Calculated properties

HSE06 ΔSCF on r2SCAN geometries gives an O atom (neighbours Zn at 1.92 Å (which has 4 O), Ga at 1.94 Å (5 O), Zn at 1.96 Å (4 O), Zn at 2.09 Å (4 O)) in amorphous phase of In-Ga-Zn-O with 1:3:6 cation stoichiometry (sample 7, generated by quenching, no defect introduced) (remark: not checked against measurements; a learned potential made the glass) a core-level O 1s binding-energy shift (relative to its element's mean in the defect-free film) of -0.56 eV.
r2SCAN ΔSCF gives the O atom (of those within 4 Å) whose 1s level changes most at an O vacancy (charge 0) in amorphous InGaZnO4 of low density (5.24 g/cm³) (remark: not checked against measurements; a learned potential made the glass; some sites aren't minima in HSE06; some sites include a lasting rearrangement of the glass) a core-level O 1s binding-energy shift (relative to its element's mean in the defect-free film, mean over the 8 sites where it's bonded to 1 In, 1 Ga and 1 Zn) of -0.35 eV.
HSE06 ΔSCF on r2SCAN geometries gives an O atom (of a hydroxyl; neighbours In at 2.16 Å (which has 6 O), In at 2.22 Å (5 O), Zn at 2.28 Å (5 O); H at 0.964 Å; 0.96 Å from the defect) at interstitial H (charge +1; as a hydroxyl; nearest metals In at 2.7 Å, In at 2.8 Å, Zn at 2.8 Å, Zn at 2.8 Å and Ga at 3.1 Å) in amorphous phase of In-Ga-Zn-O with 2:1:3 cation stoichiometry (remark: a learned potential made the glass; includes a lasting rearrangement of the glass; without the cell's charged background, about 0.2 eV higher per unit of positive charge) a core-level O 1s binding-energy shift (relative to its element's mean in the defect-free film) of 1.28 eV.
r2SCAN ΔSCF on HSE06 geometries gives an O atom (bonded to 3 Al at 1.78 to 1.84 Å; 2.5 Å from the defect's centre; 5.3 Å into the amorphous Al2O3 from the interface) at an O vacancy (charge 0; 5.2 Å into the amorphous Al2O3 from the interface) in a stack of amorphous SiO2 capped with amorphous Al2O3 (remark: atoms' shifts narrowly missed their lab check; one small model of the interface) a core-level O 1s binding-energy shift (relative to the same atom without the defect) of -0.30 eV.
RPBE ΔSCF on r2SCAN+rVV10 geometries gives an O atom (in C5MoO5; bonded to C; O-C 1.16 Å; one of 3 alike) of reacted Mo(CO)6 (split into C5MoO5 (on Pt) and CO (on Pt)) on bare Pt(111) (coverage 0.94 per nm²) (remark: not checked against measurements; other products may be lower) a core-level O 1s binding-energy shift (relative to O bonded to C in gaseous hexacarbonylmolybdenum, after adding the adsorbate-free surface's work function) of -3.05 eV.
r2SCAN ΔSCF predicts that an O atom (neighbours Ga at 1.87 Å (which has 4 O), Ga at 1.93 Å (4 O), Ga at 1.95 Å (5 O); 2.26 Å from the defect) at an O vacancy (charge 0; the missing O was bonded to 1 In and 2 Ga; nearest metals Ga at 1.6 Å, Ga at 2.1 Å, In at 2.2 Å, Ga at 3.0 Å and Ga at 3.3 Å) in amorphous ternary oxide containing indium and gallium in a mole ratio of 1 to 5 (remark: not checked against measurements; a learned potential made the glass) has a core-level O 1s binding-energy shift (relative to its element's mean in the defect-free film) of 0.39 eV.
HSE06 ΔSCF gives an O atom (bonded to 3 Al at 1.79 to 1.98 Å; 2.0 Å from the defect's centre; 2.5 Å into the amorphous Al2O3 from the interface) at an O vacancy (charge +2; 3.8 Å into the amorphous Al2O3 from the interface) in a stack of Al2O3 on Si(001) (remark: atoms' shifts narrowly missed their lab check; one small model of the interface; includes a wider rearrangement of the stack; an unsure alignment) a core-level O 1s binding-energy shift (relative to the mean line inside the amorphous Al2O3 without the defect) of 0.52 eV.
HSE06 ΔSCF on r2SCAN geometries predicts that a pair made of a lithium interstitial defect and lithium substituting for gallium in β-Ga2O3 (C2/m) (charge -1, on the Ga site with 6 O at 1.94 to 2.08 Å, atom: O with 2 Ga at 1.79 Å and 1 Li at 1.83 Å, 1.8 Å from the defect) (remark: such values missed their lab check) has a core-level O 1s binding-energy shift (relative to the same site in the perfect crystal) of -1.30 eV and a core-level O 1s binding-energy shift (relative to the mean over O's sites in the perfect crystal) of -1.17 eV.
r2SCAN ΔSCF gives a hydroxyl's O at interstitial H (charge -1; with two electrons trapped on metals) in amorphous ternary oxide containing gallium and zinc in a mole ratio of 1 to 2 (remark: a learned potential made the glass; without the cell's charged background, about 0.2 eV higher per unit of positive charge; some sites may ionize in a larger cell; some sites aren't minima in HSE06; most sites include a lasting rearrangement of the glass; most sites are probably less stable than at charge +1) a core-level O 1s binding-energy shift (relative to its element's mean in the defect-free film, mean over 32 sites) of 1.02 eV, a core-level O 1s binding-energy shift (relative to its element's mean in the defect-free film, lowest of 32 sites) of 0.02 eV, a core-level O 1s binding-energy shift (relative to its element's mean in the defect-free film, highest of 32 sites) of 2.36 eV, a core-level O 1s binding-energy shift (relative to its element's mean in the defect-free film, mean over the 3 sites where it's bonded to 2 Ga) of 1.28 eV, a core-level O 1s binding-energy shift (relative to its element's mean in the defect-free film, mean over the 5 sites where it's bonded to 1 Ga and 1 Zn) of 1.22 eV and a core-level O 1s binding-energy shift (relative to its element's mean in the defect-free film, mean over the 10 sites where it's bonded to 1 Ga and 2 Zn) of 1.22 eV.
LAK ΔSCF on r2SCAN geometries gives an O atom (neighbours Ga at 1.85 Å (which has 4 O), Zn at 1.86 Å (4 O), In at 2.06 Å (5 O); 2.32 Å from the defect) at an O vacancy (charge +2; the missing O was bonded to 1 In, 2 Ga and 1 Zn; nearest metals In at 2.3 Å, Zn at 2.4 Å, Ga at 2.6 Å, Ga at 2.7 Å and Ga at 3.1 Å) in amorphous phase of In-Ga-Zn-O with 3:2:1 cation stoichiometry (remark: not checked against measurements; a learned potential made the glass; without the cell's charged background, about 0.2 eV higher per unit of positive charge) a core-level O 1s binding-energy shift (relative to its element's mean in the defect-free film) of 0.76 eV.
r2SCAN ΔSCF on HSE06 geometries predicts that an O atom (bonded to 1 Si at 1.64 Å, 1 Zr at 2.18 Å and 1 Hf at 2.27 Å; 2.9 Å from the defect's centre; 0.1 Å into the orthorhombic Hf0.5Zr0.5O2 from the interface) at an O vacancy with added Cl (charge -1; 0.1 Å into the amorphous SiO2 from the interface) in a stack of o-phase Hf0.5Zr0.5O2(100) on an amorphous SiO2 layer (remark: atoms' shifts narrowly missed their lab check; one small model of the interface; the alloy is an ordered stand-in; includes a wider rearrangement of the stack; atoms move off their sites) has a core-level O 1s binding-energy shift (relative to the mean line inside the orthorhombic Hf0.5Zr0.5O2 without the defect) of 0.39 eV.
r2SCAN ΔSCF predicts that a pair made of tungsten substituting for hafnium and lanthanum substituting for zirconium in HfZrO4 (Pc) (polar orthorhombic phase, Hf and Zr in alternate (001) planes, charge +1, atom: O with 1 W at 1.88 Å, 1 Zr at 2.19 Å and 1 La at 2.28 Å, 1.9 Å from the defect) (remark: such values missed their lab check) has a core-level O 1s binding-energy shift (relative to the same site in the perfect crystal) of 0.65 eV, a core-level O 1s binding-energy shift (relative to the mean over O's sites in the perfect crystal) of 0.43 eV, an initial-state part of the O 1s shift (relative to the same site in the perfect crystal) of 0.81 eV and a final-state (screening) part of the O 1s shift (relative to the same site in the perfect crystal) of -0.16 eV.
r2SCAN ΔSCF gives an O atom (neighbours Zn at 1.89 Å (which has 3 O), In at 2.05 Å (5 O), In at 2.13 Å (5 O); H at 2.23 Å; 1.83 Å from the defect) at an O vacancy with one H 3.5 Å away (charge -1; as H on metal; the missing O was bonded to 1 In, 1 Ga and 1 Zn; the metals nearest to the vacant site are Zn at 1.7 Å, In at 1.9 Å, In at 2.4 Å, Zn at 3.3 Å and In at 3.4 Å) in amorphous In-Ga-Zn oxide (In:Ga:Zn = 2:1:2) (remark: not checked against measurements; a learned potential made the glass; it may ionize in a larger cell; metals trap two of the electrons, and in HSE06 such forms are almost never as stable as charge +1; without the cell's charged background, about 0.2 eV higher per unit of positive charge) a core-level O 1s binding-energy shift (relative to its element's mean in the defect-free film) of -0.66 eV.
HSE06 ΔSCF on r2SCAN geometries gives a pair made of yttrium substituting for aluminum and calcium substituting for aluminum in α-Al2O3 (R-3c) (charge -1, atom: O with 2 Al at 1.79 to 1.90 Å, 1 Y at 2.04 Å and 1 Ca at 2.23 Å, 2.0 Å from the defect) (remark: such values missed their lab check) a core-level O 1s binding-energy shift (relative to the perfect crystal) of -1.43 eV.
HSE06 ΔSCF on r2SCAN geometries gives an O atom (neighbours Ga at 1.89 Å (which has 4 O), Ga at 1.91 Å (5 O), Ga at 2.05 Å (5 O); 2.55 Å from the defect) at an O vacancy (charge +2; the missing O was bonded to 3 Ga and 1 Zn; nearest metals Ga at 1.9 Å, Ga at 2.3 Å, Zn at 2.5 Å, Ga at 2.8 Å and Ga at 3.0 Å) in amorphous Ga-Zn oxide (Ga:Zn = 5:1) (remark: not checked against measurements; a learned potential made the glass; includes a lasting rearrangement of the glass; without the cell's charged background, about 0.2 eV higher per unit of positive charge) a core-level O 1s binding-energy shift (relative to its element's mean in the defect-free film) of 0.57 eV.
HSE06 ΔSCF on r2SCAN geometries gives an O atom (neighbours Ga at 1.92 Å (which has 3 O), Zn at 1.92 Å (4 O), Zn at 2.11 Å (4 O), Zn at 2.16 Å (5 O); 2.72 Å from the defect) at an O vacancy holding one H (charge -1; as H on metal; the missing O was bonded to 1 Ga and 2 Zn; nearest metals Ga at 1.5 Å, Zn at 1.5 Å, Zn at 1.9 Å, Zn at 3.1 Å and Zn at 3.2 Å) in amorphous ternary oxide containing gallium and zinc in a mole ratio of 1 to 5 (remark: not checked against measurements; a learned potential made the glass; it may ionize in a larger cell; metals trap two of the electrons, and in HSE06 such forms are almost never as stable as charge +1; without the cell's charged background, about 0.2 eV higher per unit of positive charge) a core-level O 1s binding-energy shift (relative to its element's mean in the defect-free film) of -0.48 eV.
PBEsol ΔSCF on r2SCAN+rVV10 geometries gives an O atom (bonded to Ru; accepting an H bond from O) of intact adsorbed RuO4 on hydroxylated m-HfO2(-111) with 2.3 terminal OH, 2.3 bridging OH and 2.3 H2O per nm² (surface coverage 0.76 nm⁻²) (remark: not checked against measurements; a bond of the surface opens; less sure, as electrons probably drifted into a level that the hole pulls down) a core-level O 1s binding-energy shift (relative to O bonded to Ru in gaseous RuO4) of -3.93 eV.
r2SCAN ΔSCF predicts that a random atom in amorphous In-Ga-Zn oxide (In:Ga:Zn = 1:4:1) (defect-free) (remark: not checked against measurements; a learned potential made the glass) has a core-level O 1s binding-energy shift (relative to its element's mean in the defect-free film, mean over the 3 sites where it's bonded to 1 In, 2 Ga and 1 Zn) of 0.29 eV, a core-level O 1s binding-energy shift (relative to its element's mean in the defect-free film, mean over the 4 sites where it's bonded to 1 In, 1 Ga and 1 Zn) of -0.53 eV, a core-level Zn 2p binding-energy shift (relative to its element's mean in the defect-free film, mean over 16 sites) of -0.04 eV, a core-level Zn 2p binding-energy shift (relative to its element's mean in the defect-free film, lowest of 16 sites) of -0.63 eV, a core-level Zn 2p binding-energy shift (relative to its element's mean in the defect-free film, highest of 16 sites) of 0.65 eV and a scatter (1σ) of the core-level Zn 2p binding-energy shift (over 16 sites) of 0.34 eV.
LAK ΔSCF on r2SCAN geometries predicts that an O atom (neighbours Ga at 1.86 Å (which has 4 O), Zn at 1.98 Å (4 O), Zn at 2.00 Å (5 O)) in amorphous Ga-Zn oxide (Ga:Zn = 2:1) (defect-free, quenched sample 3) (remark: not checked against measurements; a learned potential made the glass) has a core-level O 1s binding-energy shift (relative to its element's mean in the defect-free film) of -0.83 eV.
r2SCAN ΔSCF gives a pair made of boron substituting for magnesium and boron substituting for magnesium in MgO (charge 0, atom: O with 1 B at 1.49 Å and 4 Mg at 1.98 to 2.29 Å, 1.5 Å from the defect) (remark: such values missed their lab check) a core-level O 1s binding-energy shift (relative to the perfect crystal) of 0.66 eV, an initial-state part of the O 1s shift (relative to the perfect crystal) of 0.52 eV and a final-state (screening) part of the O 1s shift (relative to the perfect crystal) of 0.14 eV.
HSE06 ΔSCF on HSE06+D3(BJ) geometries gives an O atom (bonded to 3 Hf at 1.99 to 2.18 Å; 3.2 Å from the defect's centre; 6.3 Å into the amorphous HfO2 from the other interface) at an O vacancy (charge +2; 6.4 Å into the amorphous HfO2 from the interface) in a stack of amorphous HfO2 on single-layer WSe2 (remark: atoms' shifts narrowly missed their lab check; one small model of the interface; includes a wider rearrangement of the stack; an unsure alignment; atoms move off their sites; the defect has rebonded away from its first site) a core-level O 1s binding-energy shift (relative to the mean line inside the amorphous HfO2 without the defect) of 0.51 eV.
HSE06 ΔSCF on r2SCAN+rVV10 geometries gives an O atom (bonded to O, and to 2 Ga of the surface) of intact adsorbed O3 on clean GaAs(110) slab (surface coverage 0.74 nm⁻²) (remark: not checked against measurements; at best metastable, as a reacted form is lower; a bond of the surface opens; less sure, as electrons probably drifted into a level that the hole pulls down) a core-level O 1s binding-energy shift (relative to O bonded to O in gaseous O3) of -4.93 eV.
RPBE ΔSCF on r2SCAN+rVV10 geometries predicts that an O atom (bonded to C and Ti) of intact adsorbed Ti(OMe)4 on pristine Ir(111) (surface coverage 0.98 nm⁻²) (remark: not checked against measurements) has a core-level O 1s binding-energy shift (relative to O bonded to C and Ti in gaseous Ti(OMe)4, after adding the adsorbate-free surface's work function) of -0.55 eV.
r2SCAN ΔSCF on r2SCAN+rVV10 geometries gives an O atom (in ClMoO2; bonded to Mo, and to Y of the surface) of reacted MoO2Cl2 (split into ClMoO2 (on O and Y) and Cl (on Y)) on fluorinated bixbyite Y2O3(111), with 3.1 bridging F per nm² (coverage 0.52 per nm²) (remark: not checked against measurements; other products may be lower; less sure, as electrons probably drifted into a level that the hole pulls down) a core-level O 1s binding-energy shift (relative to O bonded to Mo in gaseous MoO2Cl2) of -2.05 eV and a final-state (screening) part of the O 1s shift (relative to O bonded to Mo in gaseous MoO2Cl2) of -1.19 eV.